Computed values

| Crystal | Method | Remark | BDE at 298 K [kJ mol⁻¹] |
|---|---|---|---|
| gas-phase reaction CoCl2(NH2Me) → CoCl2 + MeNH2 | CCSD(T)//PBE0-D3(BJ) | the program warned about an electronic state | 123.1 |